Crystal	Symmetry	Functional	Shear modulus [GPa]	Young's modulus (Y) [GPa]
Bi₃Sr₄	No. 220	DFT-r2SCAN	16	40
I₈In₂Sr	No. 12	r2SCAN+rVV10	4	10
H₄Na₂O₇Te₂	No. 2	r2SCAN+rVV10	17	41
WC-type SeZr	No. 187	r2SCAN+rVV10	80	199
Tl2Pt2O7	Fd-3m	DFT-r2SCAN	93	242
Gd₂O₄Sr	No. 62	DFT-r2SCAN	61	153
Ca2InSbO6	R3	DFT-r2SCAN	69	179
BiInTe	No. 62	r2SCAN+rVV10	15	37